Simulation summary

- Al2Tl2SSe3 in P3m1, -3% biaxial strain in the (0001) plane: r2SCAN+SOC strain energy E_s 17.14 meV/atom, ⟨σ_∥⟩ (tension positive) -4.177 GPa
- Ti₂Ge₅C₇ in R3m, under biaxial strain of +2.4% in the (0001) plane: r2SCAN strain energy E_s 17.74 meV/atom, ⟨σ_∥⟩ (tension positive) 9.200 GPa
- wurtzite CdS in P63mc, -1% uniaxial strain along [0001]: r2SCAN strain energy E_s 0.490 meV/atom, uniaxial stress (+ tensile, − compressive) -0.622 GPa
- beta-Ga2O3 in C2/m, +2% biaxial strain in the (001) plane: SevenNet-l3i5 (machine-learned potential) strain energy E_s 8.589 meV/atom, ⟨σ_∥⟩ (tension positive) 6.166 GPa